DD-RSH-CAM gives interstitial Cl in rhombohedral AlF3 a Cl–F nearest-neighbour bond length for charge +1 of 1.82 Å and a Cl–F nearest-neighbour bond length for charge 0 of 2.35 Å.